DFT results

In2 Se4 Zn1 (space group P4̄2m) by DFT (r2SCAN) → Debye temperature from elastic constants 221.6 K
As1 Sc4 Se4 (space group C2/m) by DFT (PBEsol) → Debye temperature from elastic constants 359.6 K
Cd2 Hf1 N4 Zr1 (space group P2/m), at the lattice parameters of Mg₂HfZrN₄ by DFT (PBEsol) → Debye temperature from elastic constants 494.9 K
SrRh2SiGe (space group P4/nmm) by PET-MAD-S 1.6 (machine-learned potential) → Debye temperature from elastic constants 312.4 K
Hg1 Mg2 S2 Te1 (space group Cm) by DFT (PBEsol) → Debye temperature from elastic constants 204.3 K
Mn1 Si2 (space group P4/mmm) by DFT (PBEsol) → Debye temperature from elastic constants 653.3 K
Fe1 Mg5 Zr6 (space group Immm) by DFT (PBEsol) → Debye temperature from elastic constants 284.2 K
Ba1 Ca1 Cu4 O6 (space group P2₁/m) by DFT (PBEsol) → Debye temperature from elastic constants 294.6 K
Mg1 Sc2 Se4 (space group P4̄2m) by DFT (PBEsol) → Debye temperature from elastic constants 171.7 K
AgGe2P3 (space group Imm2) by DFT (r2SCAN) → Debye temperature from elastic constants 352.5 K
Sc6Ni2Ru3 (space group Immm) by DFT (PBEsol) → Debye temperature from elastic constants 359.1 K
MoC (space group P63/mmc), on the lattice of MoN by DFT (PBEsol) → Debye temperature from elastic constants 814.2 K [experiment: unstrained MoC (phase not stated): Debye temperature = 620 K]
Ba3 O1 (space group Cmme) by hybrid DFT (HSE06) → Debye temperature from elastic constants 111.0 K
Li1 Se2 Yb1 (space group R3̄m), at the lattice parameters of LiYbS₂ by BEEF-vdW → Debye temperature from elastic constants 306.2 K
Ag1 Ru5 Ta4 (space group C2/m) by DFT (PBEsol) → Debye temperature from elastic constants 339.5 K
Ba2Zn2Pb (space group C2/c) by DFT (r2SCAN) → Debye temperature from elastic constants 147.2 K
L10 NbIr by DFT (r2SCAN) → Debye temperature from elastic constants 359.2 K
Na3 Te4 V1 (space group R3m) by DFT (r2SCAN) → Debye temperature from elastic constants 85.17 K
Fe1 Li4 N2 (space group Immm) by DFT (PBEsol) → Debye temperature from elastic constants 522.3 K
Mo1 Pt2 Se5 Te1 (space group Cm) by DFT (PBEsol) → Debye temperature from elastic constants 200.2 K
Al1 Rh1 Ru2 (space group P4/mmm) by optPBE-vdW → Debye temperature from elastic constants 394.5 K
Co1 Mo1 Si1 (space group Pnma) by DFT (PBEsol) → Debye temperature from elastic constants 557.5 K
O1 Sb2 Sr4 (space group I4mm) by DFT (PBEsol) → Debye temperature from elastic constants 251.4 K
Y3CuO6 (space group P-1) by DFT (PBEsol) → Debye temperature from elastic constants 490.0 K
As2 Ga1 In3 Sb2 (space group Pmm2) by DFT (r2SCAN) → Debye temperature from elastic constants 236.3 K
Ga1 Sb3 Sn1 Zn1 (space group Imm2) by DFT (r2SCAN) → Debye temperature from elastic constants 236.9 K
Al3 Ga2 In1 Sb6 (space group R3) by DFT (PBEsol) → Debye temperature from elastic constants 251.5 K
Au2 Gd1 Mg1 (space group Fm3̄m), at the lattice parameters of GdAu₂Li by DFT (r2SCAN) → Debye temperature from elastic constants 120.3 K
Ga1 Pd2 Sc1 (space group Cmcm) by DFT (PBEsol) → Debye temperature from elastic constants 305.5 K
ZnB2O4 (space group I4/m) by DFT (PBEsol) → Debye temperature from elastic constants 561.0 K
BaNiGe2 (space group Cmcm), on the lattice of BaNiSn2 by DFT (PBEsol) → Debye temperature from elastic constants 162.1 K
Ni1 W5 (space group Cmmm) by DFT (PBEsol) → Debye temperature from elastic constants 326.4 K